compound	symmetry	system	functional	lowest ω_opt(Γ) (< 0 if imaginary) [cm-1]
ordered In0.5Al0.5P	P-4m2	uniaxial strain ε = +1% along [110]	DFT-PBE	101.7
ScLu2AlO6	P-6m2	-	DFT-PBE	71.05
ordered Ta0.125Nb0.875P	P2/m	-	MACE-MPA-0 (machine-learned potential)	-108.5
HfMoN2	P-6m2	+2% equibiaxial strain in (0001)	DFT-r2SCAN	82.17